Simulation summary

cubic InAs in F-43m, (100) biaxial tension, equal in-plane strains, zero out-of-plane normal stress / r2SCAN / mean in-plane true stress (at 12% biaxial strain): 6.46 GPa / mean in-plane true stress (at 14% biaxial strain): 7.17 GPa / mean in-plane true stress (at 16% biaxial strain): 7.84 GPa / mean in-plane true stress (at 18% biaxial strain): 8.32 GPa / mean in-plane true stress (at 20% biaxial strain): 8.58 GPa / mean in-plane true stress (at 21% biaxial strain): 8.58 GPa
cubic GaSb in F-43m, (100) biaxial tension, equal in-plane strains, zero out-of-plane normal stress / r2SCAN / mean in-plane true stress (at 0.8% biaxial strain): 0.71 GPa / mean in-plane true stress (at 2% biaxial strain): 1.69 GPa / mean in-plane true stress (at 4% biaxial strain): 3.13 GPa / mean in-plane true stress (at 6% biaxial strain): 4.34 GPa / mean in-plane true stress (at 8% biaxial strain): 5.34 GPa / mean in-plane true stress (at 10% biaxial strain): 6.13 GPa